Computed values

With HSE06, we obtain for a Si dangling bond (backed by two Si and one O) near the interface of HfSiO4 on Si(001) (0.7 Å into the Si from interface 1, the upper (001) face of Si against HfSiO4) (remark: one site in one model; this method failed its lab check) a vertical CTL (+1 → 0) referenced to the Si VBM of 0.89 eV, a Franck-Condon relaxation energy in charge state 0 after the vertical transition from +1 of 0.52 eV, a vertical CTL (0 → +1) referenced to the Si VBM of -0.12 eV, a Franck-Condon relaxation energy in charge state +1 after the vertical transition from 0 of 0.48 eV and a ΔQ between the relaxed geometries of charge states +1 and 0 of 4.3 amu^½ Å.
With HSE06, we obtain for interstitial H near the interface of HfO2 on Si(001) (0.6 Å into the Si from interface 1, the upper (001) face of Si against HfO2, bonded to 1 O at charge +1, bonded to 1 Hf + 1 Si at charge -1) (remark: one site in one model; one charge is only metastable; its depth differs with its charge; this method missed its lab check; includes rebonding) a vertical CTL (0 → +1) referenced to the Si VBM of 0.69 eV, a Franck-Condon relaxation energy in charge state +1 after the vertical transition from 0 of 1.49 eV and a ΔQ between the relaxed geometries of charge states +1 and 0 of 9.5 amu^½ Å.
With HSE06, we obtain for a Si dangling bond (backed by three Si, a centre of the Pb family) near the interface of SiO2/Si(111) interface (model 2) (1.1 Å from interface 2 on the Si side) (remark: one site in one model; this method failed its lab check) a vertical CTL (+1 → 0) referenced to the Si VBM of 0.39 eV, a Franck-Condon relaxation energy in charge state 0 after the vertical transition from +1 of 0.25 eV, a vertical CTL (0 → +1) referenced to the Si VBM of -0.18 eV, a Franck-Condon relaxation energy in charge state +1 after the vertical transition from 0 of 0.32 eV and a ΔQ between the relaxed geometries of charge states +1 and 0 of 2.3 amu^½ Å.